First-principles data

Compound & Space group & System & Method & Remark & Defect formation enthalpy ΔH$_{f}$ [eV] \\
\hline
TiNbCN & R3m & neutral niobium on the titanium site, 28-atom cell, from the pure elements & GGA-PBE & doubtful: it includes the strain energy of another functional's geometry & 1.04 \\
HfZr3O8 & Immm & neutral O vacancy (site 3 of 3), 24-atom cell, from the pure elements & TPSS & doubtful: it includes the strain energy of another functional's geometry & 6.94 \\
W$_{3}$Re & Pm-3n & neutral vacant tungsten site, 32-atom cell, Re-rich & GGA-PBEsol & - & 2.97 \\
Ge-I & - & neutral native germanium interstitial, 32-atom cell, from the pure elements & MACE-MPA-0 (machine-learned potential) & - & 2.74 \\
Ga$_{2}$Al$_{5}$As$_{7}$ & P1 & neutral gallium on the aluminum site (site 3 of 3), 28-atom cell, from the pure elements & GGA-PBE & doubtful: it includes the strain energy of another functional's geometry & 0.29 \\
TaMoS$_{3}$Se & P3m1 & neutral vacant molybdenum site, 24-atom cell, from the pure elements & r2SCAN meta-GGA & doubtful: it includes the strain energy of another functional's geometry & 6.84 \\
Sn$_{3}$Si$_{3}$N$_{8}$ & Pm & neutral xenon at an interstitial site, 28-atom cell, from the pure elements & LAK & doubtful: it includes the strain energy of another functional's geometry & 4.83 \\
SnSi$_{7}$ & P3m1 & neutral vacant tin site, 32-atom cell, Sn-rich & GGA-PBE & doubtful: it includes the strain energy of another functional's geometry & 1.42 \\
wurtzite MgO & P63mc & neutral Cu interstitial, 48-atom cell, O-rich & GGA-PBE & - & 5.12 \\
WMoSe$_{4}$ & P-6m2 & neutral vacant selenium site (next to 3 W), 24-atom cell, from the pure elements & rVV10 & - & 2.92 \\
Ga4C3 & R-3m & neutral C vacancy (6-fold site), 28-atom cell, C-rich & GGA-PBEsol & - & 0.20 \\
Ga$_{4}$Se$_{3}$S & P3m1 & neutral native sulfur interstitial, under -2.4% of biaxial strain in the (0001) plane, 32-atom cell, from the pure elements & PBE+D3(BJ) & - & 1.49 \\
WMoS4 & R3m & neutral F interstitial, 24-atom cell, from the pure elements & PBE+D3(BJ) & - & 0.16 \\
Ti$_{3}$IrSi$_{4}$ & Pmc2$_{1}$ & neutral vacant titanium site (site 3 of 3), 32-atom cell, from the pure elements & DFT-LDA & doubtful: it includes the strain energy of another functional's geometry & 2.56 \\
GaAl$_{5}$P$_{6}$ & Cm & neutral vacant aluminum site (site 3 of 5), 36-atom cell, from the pure elements & MS2 & doubtful: it includes the strain energy of another functional's geometry & 5.44 \\
Sn4SSeTe2 & P2/m & neutral v(S), -1.5% biaxial strain in the (001) plane of the ordered structure, 32-atom supercell, referenced to the pure elements & r2SCAN meta-GGA & doubtful: it includes the strain energy of another functional's geometry & 2.16 \\